First-principles data

Q: What does GGA-PBEsol give for RhPSe (P2_13)?
A: The median photon energy hν for optical transitions is 3.081 eV.

Q: What does mBEEF give for a two-dimensional (2D) nanosheet of zirconium tungstate (P-3m1) (layer count 1)?
A: The CBM depth below vacuum is 5.66 eV.

Task: estimate the r²SCAN result for intermetallic MgZn2Al2 (100) (I4/mmm) (t_film = 7.7 Å).
Answer: average distance from each atom to its closest neighbor 2.551 angstrom, slab thickness between the outermost nuclei 5.685 angstrom and closest atom–atom distance 2.393 angstrom

Task: estimate the GGA-PBEsol result for neutral V_{Mg} in magnesium cadmium zinc selenide MgCd2ZnSe4 (P-42m) (32-atom supercell) (remark: doubtful: the moment doesn't fit the electron count, so bands are partly filled on this k-mesh).
Answer: total magnetization of the cell 0.643 μB and maximum local spin moment 0.068 μB

Q: What does v2-sregTM give for a (11-20) slab of strontium aluminum hydride SrAl2H2 (slab thickness of about 14 Å)?
A: The mean density of states in a window of roughly ±0.2 eV centred on EF is 0.278 states/eV per atom.

Task: estimate the HSE12s result for the (110) surface of calcium titanium tin oxide Ca2Ti2SnO8 (C2/m) (t_film = 10.5 Å).
Answer: CBM depth below vacuum 2.30 eV

Task: estimate the HLE17 result for Cd_{Nb} in D022 Pd3Nb (I4/mmm) (11.1% Cd doping).
Answer: mean density of states in a window of roughly ±0.4 eV centred on EF 0.603 states/eV per atom

Task: estimate the GGA-PBEsol result for a (100) film of RuRh8 (about 8 Å thick ({110} on the underlying cubic axes)).
Answer: theoretical VBM–CBM gap 0.00 eV

Task: estimate the HSE result for Mn_{Ta} in gamma-Ta2Ba4O9 (P6_3/m) (substituted fraction x = 1/4).
Answer: substitution energy 7.34 eV

Q: What does HSE give for the iron copper oxide FeCuO (P4/nmm) (remark: not the ground state)?
A: The mean density of states in a window of roughly ±0.2 eV centred on EF is 0.252 states/eV per atom, the degree of spin polarisation around EF is -42.01 % and the maximum local spin moment is 3.709 μB.

As measured, undoped ZnS (2H, P63mc) has a band gap of 3.91 eV (2 K, gap at Gamma).
Task: estimate the DD-r2SCANH result for Te_{S} in wurtzite zinc sulphide (P6_3mc) (25% Te doping).
Answer: theoretical widest gap in the density of states around EF 1.785 eV and theoretical energy gap between occupied and unoccupied states 1.785 eV

Task: estimate the MS1 result for intermetallic CoPt3Ni2 (C2/m) (remark: doubtful: it includes the strain energy of another functional's geometry).
Answer: ΔHf -0.16 eV per atom

Task: estimate the r²SCAN result for Cu4Ge2Te3Se3 (P1).
Answer: ΔHf -0.19 eV per atom

Q: What does r²SCAN give for In3PSb2 (010) (Cm) (t_film = 6.7 Å)?
A: The surface energy σ is 0.53 J/m².

Q: What does r2SCAN+rVV10 give for the calcium manganese phosphide Ca5MnP4 (Cm) (remark: not the ground state)?
A: The me* is 4.94 m_0.

Q: What does PET-OMat-S (machine-learned potential) give for a neutral Ag vacancy (site 2 of 2) in MgAg6Bi (P-6m2) (24-atom cell, from the pure elements)?
A: The energy of formation is 0.36 eV.